* gaseous Si(O)Me2⁺, doublet, cation of: dimethyloxosilicon: ωB97X-D3(BJ) Hirshfeld charge on the Si atom 0.76 e, Hirshfeld charge on the O atom -0.08 e, Hirshfeld charge on each methyl ligand 0.16 e, Hirshfeld spin population on the Si atom 0.04, Hirshfeld spin population on the O atom 0.88, Hirshfeld spin population on each methyl ligand 0.04
* oxygen vacancy in amorphous mixed Ga–Zn oxide, metal ratio Ga:Zn = 1:1, 162-atom sample no. 3, Fermi level at the conduction band minimum, against ½O2: DFT-HSE06 (remark: a learned potential made the glass; not checked against measurements) formation energy at the most stable site (charge +2) 3.21 eV, formation energy at the most stable site (charge 0) 2.84 eV
* the reaction BH* → B* + H* on Mo(110) precovered with 10.7 F per nm², 1.12 nm² cell: rev-vdW-DF2 (remark: the layer has a lower arrangement that the search missed; the barrier may be too high, as the path starts above the reactants' lowest state) B-H distance in the transition state (breaking bond) 1.68 Å, magnitude of the transition state's imaginary frequency (rigid slab) 624 cm-1, net Bader charge on the adsorbate in the transition state -0.88 e, zero-point correction to the forward barrier -0.04 eV
* amorphous form of InGaZnO$_4$, hydroxyl's O at interstitial H (charge -1; with two electrons trapped on metals): HSE06 on r2SCAN geometries (remark: such values missed their lab check; a learned potential made the glass; some sites may ionize in a larger cell; some sites aren't minima in HSE06; most sites include a lasting rearrangement of the glass; most sites are probably less stable than at charge +1) size of the quadrupole coupling C_Q of ¹⁷O (mean over 63 sites) 5.76 MHz, size of the quadrupole coupling C_Q of ¹⁷O (lowest of 63 sites) 4.00 MHz, size of the quadrupole coupling C_Q of ¹⁷O (highest of 63 sites) 7.53 MHz, scatter (1σ) of the size of the quadrupole coupling C_Q of ¹⁷O (over 63 sites) 0.85 MHz, size of the quadrupole coupling C_Q of ¹⁷O (mean over the 4 sites where it's bonded to 2 Ga) 6.27 MHz, size of the quadrupole coupling C_Q of ¹⁷O (mean over the 3 sites where it's bonded to 2 Ga and 1 Zn) 5.23 MHz